| Compound | Symmetry | System | Theory | Surface energy per unit area [J/m2] |
|---|---|---|---|---|
| Ag₄ZnIn₂ | C2/m, No. 12 | (100) facet, 11.6 Å film | r2SCAN+D3(BJ)-ATM | 0.95 |
| PtZn3 | I4/mmm | (100) surface, 7.5 Å film | r²SCAN | 1.48 |